Simulation summary

Compound, System, Theory, Remark, Result
aqueous wet-etch step in which HF breaks the Ge-H bond of GeH(GeH3)2-H (a cluster model for germanium), "4 further explicit waters, etchant at 1 mol/L, direct path with no adduct", PBE0-D3(BJ)/SMD//B3LYP-D4, this method missed its lab check; the change with temperature is unreliable; ωB97M-V's barriers for Ge and SiGe are far above those from measured etch rates, log10 of the pseudo-first-order Eyring rate constant per bond in s⁻¹ at 80 °C and 1 mol/L etchant -9.2
scission by aqueous OH⁻ of the Hf–N bond in a Hf(OH)3-NHHf(OH)3 cluster modeling the oxidized surface of hafnium nitride, "3 further explicit waters, etchant at 1 mol/L, hydrolysis", PBE0-D3(BJ)/SMD//B3LYP-D4, "this method missed its lab check; the change with temperature is unreliable; the metal has fewer neighbors than in many solids, so may react far more easily than its film; the metal may hold too few waters; ωB97M-V's barriers on metals are below measured ones; forms with a further bridge, which can be much lower, were left out", log10 of the pseudo-first-order Eyring rate constant per bond in s⁻¹ at 80 °C and 1 mol/L etchant 6.8
"aqueous reaction SiF3-OB(OH)3⁻ + HF (Si–O cleavage, cluster model of borosilicate glass)", "3 further explicit waters, etchant at 1 mol/L, associative path", LC-ωPBE-D3(BJ)/SMD//B3LYP-D4, this method missed its lab check; the change with temperature is unreliable, log10 of the pseudo-first-order Eyring rate constant per bond in s⁻¹ at 80 °C and 1 mol/L etchant 8.0
the aqueous cleavage of the Ge-Si bond of GeH(OH)2-SiH3 (a cluster model of SiGe) by water, "3 further explicit waters, in pure water, direct path with no adduct", r2SCAN-D4/SMD//B3LYP-D4, this method missed its lab check; the change with temperature is unreliable; ωB97M-V's barriers for Ge and SiGe are far above those from measured etch rates, log10 of the Eyring rate constant per bond (s⁻¹) in pure water at 80 °C -11.1; log10 of the Eyring rate constant per bond (s⁻¹) in pure water at 160 °C -8.3
Si-N bond scission by aqueous NH3 in SiF3-NHSiH3 (a model cluster for Si3N4), "3 further explicit waters, etchant at 1 mol/L, associative path", r2SCAN-D4/SMD//B3LYP-D4, this method missed its lab check; the change with temperature is unreliable; ωB97M-V's Si-N barriers are far below those from measured etch rates, log10 of the pseudo-first-order Eyring rate constant per bond in s⁻¹ at 80 °C and 1 mol/L etchant 5.1
breaking of the silicon-silicon bond in SiH(SiH3)(OH)-SiH3 (a molecular model of silicon) by the OH⁻ ion in water, "3 further explicit waters, etchant at 1 mol/L, associative path", r2SCAN-D4/SMD//B3LYP-D4, this method missed its lab check; the change with temperature is unreliable, log10 of the pseudo-first-order Eyring rate constant per bond in s⁻¹ at 80 °C and 1 mol/L etchant 4.6
aqueous-phase hydrolysis of the Si-O linkage by H3O⁺ in the Si(OH)2F-OSiH3 cluster representing SiO2, "3 further explicit waters, etchant at 1 mol/L, associative path", LC-ωPBE-D3(BJ)/SMD//B3LYP-D4, "this method missed its lab check; the change with temperature is unreliable; probably too high, as the hydronium must stay beside the bond", log10 of the pseudo-first-order Eyring rate constant per bond in s⁻¹ at 80 °C and 1 mol/L etchant -1.4; log10 of the pseudo-first-order Eyring rate constant per bond in s⁻¹ at 160 °C and 1 mol/L etchant -0.8
"In–P hydrolysis (cluster: In(OH)2(H2O)-PH2, model for: InP, reagent and solvent: water)", "4 further explicit waters, in pure water, hydrolysis", r2SCAN-D4/SMD//B3LYP-D4, "this method missed its lab check; the change with temperature is unreliable; rough, as its top isn't a saddle; the metal has fewer neighbors than in many solids, so may react far more easily than its film; the metal may hold too few waters; ωB97M-V's barriers on metals are below measured ones", log10 of the Eyring rate constant per bond (s⁻¹) in pure water at 80 °C -4.5; log10 of the Eyring rate constant per bond (s⁻¹) in pure water at 160 °C -2.8
aqueous oxidation of the Ge-Si bond of Ge(SiH3)(OH)2-SiH3 (a cluster model of SiGe) by peracetic acid with HF, "3 further explicit waters, etchant at 1 mol/L, its parts already together, multistep oxidation", ωB97M-V/C-PCM//B3LYP-D4, this method missed its lab check; the change with temperature is unreliable; ωB97M-V's barriers for Ge and SiGe are far above those from measured etch rates, log10 of the reaction rate per bond in 1/s from the Eyring equation at 80 °C with the preassociated etchant complex at 1 M -1.3
Si–N bond cleavage in the silicon nitride cluster model Si(NHSiH3)3-NH2 by HF with H3PO4 in aqueous solution, "3 further explicit waters, etchant at 1 mol/L, its parts already together, associative path", ωB97M-V/C-PCM//B3LYP-D4, this method missed its lab check; the change with temperature is unreliable; ωB97M-V's Si-N barriers are far below those from measured etch rates, log10 of the reaction rate per bond in 1/s from the Eyring equation at 80 °C with the preassociated etchant complex at 1 M 2.8; log10 of the reaction rate per bond in 1/s from the Eyring equation at 160 °C with the preassociated etchant complex at 1 M 4.8
Si–N bond cleavage in the silicon nitride cluster model SiF3-N(SiH3)2 by HF with acetic acid in aqueous solution, "3 further explicit waters, etchant at 1 mol/L, its parts already together, associative path", ωB97M-V/C-PCM//B3LYP-D4, this method missed its lab check; the change with temperature is unreliable; ωB97M-V's Si-N barriers are far below those from measured etch rates, log10 of the reaction rate per bond in 1/s from the Eyring equation at 80 °C with the preassociated etchant complex at 1 M 5.4
the aqueous cleavage of the Zr-O bond of Zr(OH)3-OZr(OH)3 (a cluster model of ZrO2) by OH⁻, "3 further explicit waters, etchant at 1 mol/L, hydrolysis", r2SCAN-D4/SMD//B3LYP-D4, "this method missed its lab check; the change with temperature is unreliable; the metal has fewer neighbors than in many solids, so may react far more easily than its film; the metal may hold too few waters; ωB97M-V's barriers on metals are below measured ones; forms with a further bridge, which can be much lower, were left out", log10 of the pseudo-first-order Eyring rate constant per bond in s⁻¹ at 80 °C and 1 mol/L etchant 6.6
H3O⁺-promoted acid hydrolysis of the B–O bond of the B(OH)2–OSi(OH)3 cluster in water (model of borosilicate glass), "3 further explicit waters, etchant at 1 mol/L, associative path", PBE0-D3(BJ)/SMD//B3LYP-D4, "this method missed its lab check; the change with temperature is unreliable; probably too high, as the hydronium must stay beside the bond", log10 of the pseudo-first-order Eyring rate constant per bond in s⁻¹ at 80 °C and 1 mol/L etchant 0.2; log10 of the pseudo-first-order Eyring rate constant per bond in s⁻¹ at 160 °C and 1 mol/L etchant 0.6
aqueous reaction of H3PO4 plus H3O⁺ with B(OH)2-OSi(OH)3 (a cluster representing borosilicate glass) that breaks the B-O bond, "3 further explicit waters, etchant at 1 mol/L, its parts already together, associative path", LC-ωPBE-D3(BJ)/SMD//B3LYP-D4, this method missed its lab check; the change with temperature is unreliable, log10 of the reaction rate per bond in 1/s from the Eyring equation at 80 °C with the preassociated etchant complex at 1 M 3.5; log10 of the reaction rate per bond in 1/s from the Eyring equation at 160 °C with the preassociated etchant complex at 1 M 3.2
splitting of the silicon–hydrogen bond of Si(OSiH3)3–H (a cluster mimicking the native oxide film on silicon) by HF2⁻ in water, "3 further explicit waters, etchant at 1 mol/L, associative path", ωB97M-V/C-PCM//B3LYP-D4, this method missed its lab check; the change with temperature is unreliable, log10 of the pseudo-first-order Eyring rate constant per bond in s⁻¹ at 80 °C and 1 mol/L etchant -1.5
"Si–N bond cleavage by H2O, aided by H2PO4⁻(aq), in the Si(NHSiH3)2(NH2)-NH2 cluster model of silicon nitride", "3 further explicit waters, etchant at 1 mol/L, associative path", r2SCAN-D4/SMD//B3LYP-D4, this method missed its lab check; the change with temperature is unreliable; ωB97M-V's Si-N barriers are far below those from measured etch rates, log10 of the pseudo-first-order Eyring rate constant per bond in s⁻¹ at 80 °C and 1 mol/L etchant 4.9; log10 of the pseudo-first-order Eyring rate constant per bond in s⁻¹ at 160 °C and 1 mol/L etchant 5.7
aqueous-phase hydrolysis of the Si-C linkage by H3O⁺ in the Si(OH)F2-CH3 cluster representing a low-κ organosilicate dielectric, "3 further explicit waters, etchant at 1 mol/L, associative path", DLPNO-CCSD(T)/CBS//B3LYP-D4 plus ωB97M-V/SMD solvation, "this method missed its lab check; the change with temperature is unreliable; probably too high, as the hydronium must stay beside the bond", log10 of the pseudo-first-order Eyring rate constant per bond in s⁻¹ at 80 °C and 1 mol/L etchant -18.6; log10 of the pseudo-first-order Eyring rate constant per bond in s⁻¹ at 160 °C and 1 mol/L etchant -14.6
the aqueous cleavage of the Hf-O bond of HfF3-OSi(OH)3 (a cluster model of a silicate of Hf) by HF, "3 further explicit waters, etchant at 1 mol/L, a path on which the metal first binds the new group", r2SCAN-D4/SMD//B3LYP-D4, "this method missed its lab check; the change with temperature is unreliable; the metal has fewer neighbors than in many solids, so may react far more easily than its film; the metal may hold too few waters; ωB97M-V's barriers on metals are below measured ones; forms with a further bridge, which can be much lower, were left out", log10 of the pseudo-first-order Eyring rate constant per bond in s⁻¹ at 80 °C and 1 mol/L etchant 6.7
the aqueous cleavage of the Ge-O bond of Ge(OH)3-OSiH3 (a cluster model of SiGe's oxide) by HF, "3 further explicit waters, etchant at 1 mol/L, associative path", PBE0-D3(BJ)/SMD//B3LYP-D4, this method missed its lab check; the change with temperature is unreliable, log10 of the pseudo-first-order Eyring rate constant per bond in s⁻¹ at 80 °C and 1 mol/L etchant 6.0
the aqueous cleavage of the Ge-H bond of Ge(OH)3-H by water, "3 further explicit waters, in pure water, associative path", DLPNO-CCSD(T)/CBS//B3LYP-D4 plus ωB97M-V/SMD solvation, this method missed its lab check; the change with temperature is unreliable; ωB97M-V's barriers for Ge and SiGe are far above those from measured etch rates, log10 of the Eyring rate constant per bond (s⁻¹) in pure water at 80 °C -12.3; log10 of the Eyring rate constant per bond (s⁻¹) in pure water at 160 °C -9.2
wet-etch step in which aqueous HF2⁻ breaks the Ge-H bond of SiGe (modeled as the cluster Ge(SiH3)3-H), "3 further explicit waters, etchant at 1 mol/L, direct path with no adduct", ωB97M-V/C-PCM//B3LYP-D4, this method missed its lab check; the change with temperature is unreliable; ωB97M-V's barriers for Ge and SiGe are far above those from measured etch rates, log10 of the pseudo-first-order Eyring rate constant per bond in s⁻¹ at 80 °C and 1 mol/L etchant -10.0
In–N bond cleavage in [In(OH)3–NH2]⁻ (a cluster model of InN in alkaline solution) by aqueous OH⁻, "3 further explicit waters, etchant at 1 mol/L, hydrolysis", ωB97M-V/C-PCM//B3LYP-D4, "this method missed its lab check; the change with temperature is unreliable; continuum solvation is poor at so high a charge; the metal has fewer neighbors than in many solids, so may react far more easily than its film; the metal may hold too few waters; ωB97M-V's barriers on metals are below measured ones", log10 of the pseudo-first-order Eyring rate constant per bond in s⁻¹ at 80 °C and 1 mol/L etchant 10.3
H2O2-induced Zr–N bond breaking without O–O dissociation at an oxidized zirconium nitride surface in water (cluster model: ZrF3-NHZr(OH)3), "3 further explicit waters, etchant at 1 mol/L, a path on which the metal first binds the new group", PBE0-D3(BJ)/SMD//B3LYP-D4, "this method missed its lab check; the change with temperature is unreliable; the metal has fewer neighbors than in many solids, so may react far more easily than its film; the metal may hold too few waters; ωB97M-V's barriers on metals are below measured ones; forms with a further bridge, which can be much lower, were left out", log10 of the pseudo-first-order Eyring rate constant per bond in s⁻¹ at 80 °C and 1 mol/L etchant 6.1
aqueous oxidation of the Si-Si bond of Si(SiH3)(NH2)(OH)-SiH3 (a cluster model of silicon with nitrogen) by HO2⁻, "3 further explicit waters, etchant at 1 mol/L, multistep oxidation", PBE0-D3(BJ)/SMD//B3LYP-D4, this method missed its lab check; the change with temperature is unreliable, log10 of the pseudo-first-order Eyring rate constant per bond in s⁻¹ at 80 °C and 1 mol/L etchant 7.5